Q: What does DFT (r2SCAN) give for Cu$_2$Al in C2/m (remark: without LO-TO splitting)?
A: The highest zone-center phonon frequency is 339 cm⁻¹.

Q: What does RPA@r2SCAN give for Li$_2$GaBS$_4$ in I-4?
A: The formation energy is -1.15 eV per atom.

Task: estimate the SevenNet-0 (machine-learned potential) result for Ba$_2$HgAuAs$_2$ in P-6m2.
Answer: formation energy -0.86 eV per atom

Q: What does SOGGA11-X give for ZnPbSn$_2$P$_3$Sb in P1 (+0.5% biaxial strain parallel to (100))?
A: The theoretical smallest direct gap is 2.545 eV.

Q: What does BEEF-vdW give for CuAg2C3N3S3 in Cm (+2.4% biaxial strain in the (001) plane)?
A: The energy relative to the unstrained cell is 2.216 meV/atom and the mean in-plane stress, positive in tension is 0.746 GPa.

Q: What does AM05 give for ordered In$_{0.2}$Ga$_{0.4}$Al$_{0.4}$Sb in Cm?
A: The theoretical smallest direct gap is 0.341 eV.

Task: estimate the TPSS result for Li$_2$ZrO$_3$ in Cmmm.
Answer: volume 10.8 Å³ per atom

Task: estimate the DFT (PBEsol) result for ordered Ta$_{1.5}$Nb$_{0.5}$Rh$_2$In in Amm2 (+1.6% biaxial strain parallel to (010)).
Answer: density of states within about 0.2 eV of the Fermi level 0.794 states/eV per atom, energy relative to the unstrained cell 6.584 meV/atom and mean in-plane stress, positive in tension 3.985 GPa

Task: estimate the DFT (PBEsol) result for Zr$_2$O in P-31m.
Answer: volume 15.5 Å³ per atom

Task: estimate the DFT (PBEsol) result for ordered Mg$_{0.25}$Hg$_{0.5}$Zn$_{0.25}$Se in R3m (+2.4% [0001] uniaxial strain) (remark: without LO-TO splitting).
Answer: highest zone-center phonon frequency 283 cm⁻¹

Task: estimate the PET-MAD-S 1.6+D3(BJ) (machine-learned potential) result for Zn$_2$PAt in I-42d.
Answer: volume 26.0 Å³ per atom

Task: estimate the DFT (r2SCAN) result for Li$_2$BiIO$_6$ in Fm-3m.
Answer: volume 14.0 Å³ per atom

Q: What does DFT (PBEsol) give for CaAlSiN$_3$ in P2$_1$?
A: The hole mass (harmonic mean over directions) is 1.814 m_e, the shear modulus (Hill average) is 92.58 GPa, the Young's modulus (Hill average) is 236.1 GPa, the Poisson's ratio (Hill average) is 0.275 and the longitudinal speed of sound in a polycrystal is 9.584 km/s.

Q: What does TPSS give for LiScPtSn in F-43m (+1% biaxial strain parallel to (001))?
A: The energy relative to the unstrained cell is 1.308 meV/atom and the mean in-plane stress, positive in tension is 1.396 GPa.

Task: estimate the DFT (PBEsol) result for Zn$_6$Se$_2$TeS$_3$ in P1.
Answer: volume 21.5 Å³ per atom

Q: What does DFT (r2SCAN) give for Sn$_2$HfSiO$_8$ in Cmmm?
A: The density is 7.178 g/cm³, the mean distance to the nearest neighbour is 1.912 Å, the lattice constant a is 6.522 Å, the lattice constant b is 6.575 Å, the lattice constant c is 6.171 Å and the mean distance from the Hf site to its 6 nearest neighbours is 2.071 Å.

Task: estimate the rVV10 result for S$_3$SeVW in #156.
Answer: elastic constant C13 13.51 GPa, elastic constant C33 57.13 GPa, elastic constant C44 11.75 GPa, largest spin moment on one atom 0.771 μB and Poisson's ratio (Hill average) 0.253

Task: estimate the DFT (r2SCAN) result for Cu$_5$SnSb in P4/mmm.
Answer: volume 15.6 Å³ per atom

Q: What does hybrid DFT (HSE06) give for ordered Sr$_{0.8}$Ca$_{0.2}$Te in I4/mmm?
A: The theoretical smallest direct gap is 2.515 eV.

Task: estimate the B3LYP+SOC result for ordered Mg$_{0.5}$Hg$_{0.5}$Te in P-4m2 (+1% biaxial strain parallel to (001)).
Answer: lowest optical phonon at the zone centre (negative if imaginary) 37.11 cm⁻¹

Task: estimate the DFT (PBEsol) result for ordered Si$_{0.5}$Ge$_{0.5}$O$_2$ in P1 (-0.5% biaxial strain parallel to (100)).
Answer: lowest optical phonon at the zone centre (negative if imaginary) 62.18 cm⁻¹, mean electronic relative permittivity 2.814 and long-wavelength refractive index (mean over directions) 1.678

Q: What does rVV10 give for GeTe2 in P21/c (remark: without LO-TO splitting)?
A: The highest zone-center phonon frequency is 209 cm⁻¹.

Task: estimate the DFT (r2SCAN) result for ordered Ga$_{0.5}$Al$_{0.5}$BN$_2$ in R3m (+0.5% biaxial strain parallel to (0001)) (remark: without LO-TO splitting).
Answer: highest zone-center phonon frequency 1160 cm⁻¹

Task: estimate the rVV10 result for HfZrPtS$_6$ in P3m1.
Answer: formation energy -1.29 eV per atom

Task: estimate the DFT (r2SCAN) result for TiMo2Pt in Ama2.
Answer: formation energy -0.38 eV per atom

Task: estimate the PET-MAD-S 1.6 (machine-learned potential) result for Cu$_4$InSn in F-43m.
Answer: volume 15.0 Å³ per atom

Task: estimate the DFT (r2SCAN) result for ordered BaI$_{0.5}$Br$_{1.5}$ in P-4m2.
Answer: theoretical smallest direct gap 4.621 eV

Q: What does hybrid DFT (HSE06) give for HfZnIn$_2$ in C2/m?
A: The density of states within about 0.4 eV of the Fermi level is 0.268 states/eV per atom.

Q: What does hybrid DFT (HSE06) give for NaO$_2$Cl in C2/c (uniaxial ε_[001] = +1%, ε$_⊥$ = 0)?
A: The theoretical smallest direct gap is 4.287 eV.

Task: estimate the hybrid DFT (HSE06) result for Nb4Mo in I4/m.
Answer: bulk modulus 196 GPa

Q: What does DFT (PBEsol) give for Y2HfN in Immm?
A: The lowest optical phonon at the zone centre (negative if imaginary) is 119.8 cm⁻¹.

Q: What does DFT (r2SCAN) give for LuNbO$_4$ in C2/m (with the lattice vectors of GaNbO$_4$)?
A: The theoretical band gap is 3.65 eV.